First-principles data

Calculations on SrMg2Se3 (Immm) with DFT-HSE06 yield a theoretical E_gap of 2.7 eV.
Calculations on Mg3ScGaO6 (R3m) with DFT-PBEsol yield an E_f of -2.7 eV per atom.
With DFT-PBEsol, we obtain for CdIn4P4Se (R3m) a second-order elastic constant C13 of 38.04 GPa, a second-order elastic constant C33 of 116.3 GPa, a second-order elastic constant C44 of 23.87 GPa, a Hill-averaged Poisson ratio of 0.307, an isotropic aggregate V_P of 4.510 km/s and a v_t (polycrystal) of 2.380 km/s.
With DFT-HSE06, we obtain for HfAuGa (P-6m2) (remark: doubtful: it relaxed to a cell whose proportions differ from the given one's by over 8%) a cell volume per atom of 18 Å³/atom.
Calculations on Pb2GaNbO6 (P4/mmm) with BEEF-vdW yield a theoretical E_gap of 1.3 eV.
Calculations on GaAsS4 (I-4) with DFT (LDA) (remark: doubtful: it includes the strain energy of another functional's geometry) yield an E_f of -0.3 eV per atom.
Calculations on Mg4Te3Se (Pmm2) with PET-OMAD-S (machine-learned potential) yield a cell volume per atom of 31 Å³/atom.
With DFT-r2SCAN, we obtain for Cs2MgI2Cl2 (I4/mmm) (-2.25% uniaxial strain along [100]) a theoretical E_gap of 4.1 eV.